compound, case, method, r(C–H) of the reacting bond in the first reactant [Å], "C-H Mayer BO (reacting bond, reactant 1)", Hirshfeld partial charge on the Ir atom of the first reactant [e], q(C) at the reaction center of reactant 1 (Hirshfeld) [e]
gas-phase abstraction Ir(cod)Cp + CH3 → Ir(cyclo[CH2CH2CHCHCH2CHCHCH])Cp + CH4, "cod: 1,5-cyclooctadiene", ωB97X-D3(BJ), 1.10, 0.93, 0.19, -0.08